With CCSD(T)//PBE0-D3(BJ), we obtain for the gas-phase reaction AlH2(OEt) → AlH + EtOH (remark: not checked against measurements) a single-step barrier height in enthalpy at 298 K of 296.3 kJ/mol.
With r2SCAN-D4//PBE0-D3(BJ), we obtain for the gas-phase reaction MoHCl3(thf)2 → MoCl2(thf)2 + HCl (thf: tetrahydrofuran) (remark: not checked against measurements; the products need a change of spin) a single-step barrier height in enthalpy at 298 K of 220.3 kJ/mol.
With rev-vdW-DF2//ωB97M-V, we obtain for the gas-phase reaction BH3 → BH + H2 (remark: the same calculation in ωB97M-V missed its lab check on main-group barriers; the saddle lies below the separated products) an activation enthalpy of an individual reaction step at 298 K of 345.2 kJ/mol.
Calculations on the gas-phase reaction Ni(acac)2 → Ni(acac)(CH3) + CH3C(O)CHCO (acac: acetylacetonate) with ωB97M(2)//PBE0-D3(BJ) (remark: the same calculation in ωB97M-V missed its lab check on main-group barriers; the saddle lies below the separated products; a ground state's spin is unsure; a bond opens before this saddle, over an unknown barrier; the products need a change of spin) yield an activation enthalpy of an individual reaction step at 298 K of 172.6 kJ/mol.